At the HISS level, (V_N + O) near the interface of Al$_{0.25}$Ga$_{0.75}$N(0001) with overlying Al$_2$O$_3$ (Ga-face Al$_{0.25}$Ga$_{0.75}$N(0001)/Al$_2$O$_3$, interface no. 1, 1.5 Å on the Al$_{0.25}$Ga$_{0.75}$N side) (remark: one site in one model; shallow levels aren't counted) shows a stable charge state q at E$_F$ = E$_V$ (Al$_{0.25}$Ga$_{0.75}$N) of 1 e and a q(E$_F$ = E$_{CBM}$), Al$_{0.25}$Ga$_{0.75}$N of -1 e.
According to TASK, interstitial H near the interface of SiO2 on the polar faces of Al0.25Ga0.75N (2.4 Å into the amorphous SiO2 from interface 2, the N face, (000-1), of Al0.25Ga0.75N against SiO2, bonded to 1 O at charge +1, bonded to 1 Ga at charge -1) (remark: one site in one model; shallow levels aren't counted; its depth differs with its charge) has a stable charge state q at E$_F$ = E$_V$ (Al$_{0.25}$Ga$_{0.75}$N) of 1 e and a q(E$_F$ = E$_{CBM}$), Al$_{0.25}$Ga$_{0.75}$N of -1 e.